{"compound": "Y2GaN3", "space_group": "I4/mmm", "method": "DFT-PBEsol", "wavenumber of the lowest-lying optical phonon at the Brillouin zone centre (negative if imaginary) [1/cm]": -250.8}
{"compound": "NbHfCN", "space_group": "#156", "method": "DFT-r2SCAN", "D(E) averaged from about 0.2 eV below to about 0.2 eV above E_F [states/eV per atom]": 0.576, "average electron speed at the Fermi level [10⁵ m/s]": 3.019}
{"compound": "Pb₃Ag₂", "space_group": "#164", "method": "PET-OMat-S (machine-learned potential)", "compression modulus [GPa]": 44}
{"compound": "TaCu₃As₂I₂", "space_group": "#35", "system": "-0.75% (010) biaxial strain", "method": "DFT-r2SCAN", "calculated smallest valence-to-conduction band gap at the same k-point [eV]": 0.910}
{"compound": "Rb5PF2", "space_group": "P4/mmm", "method": "DFT-PBEsol", "formation energy from the elements [eV per atom]": -1.34}
{"compound": "Al6P5As", "space_group": "Cm", "method": "DFT-PBEsol", "mean atomic volume [Å³/atom]": 20.9}
{"compound": "HfSiC2", "space_group": "P63mc", "method": "DFT-PBEsol", "remark": "doubtful", "static ε_r": 16.8}
{"compound": "TiZrBa₂O₆", "space_group": "#225", "system": "-1% (001) biaxial strain", "method": "DFT-PBEsol", "energy difference ΔE with respect to the unstrained lattice [meV/atom]": 3.133, "mean in-plane stress σ_∥ (positive = tensile) [GPa]": -3.783}
{"compound": "Nb₄TaN₅", "space_group": "#166", "method": "SevenNet-0 (machine-learned potential)", "wavenumber of the lowest-lying optical phonon at the Brillouin zone centre (negative if imaginary) [1/cm]": 50.42}
{"compound": "TiZrCa₂O₆", "space_group": "#87", "method": "DFT-PBEsol", "formation energy from the elements [eV per atom]": -3.30}
{"compound": "GaCu₃", "space_group": "#221", "method": "DFT (LDA)", "mean atomic volume [Å³/atom]": 11.6}
{"compound": "wurtzite CdSe", "method": "DFT-r2SCAN", "remark": "without LO-TO splitting", "highest Γ-point phonon frequency [1/cm]": 184}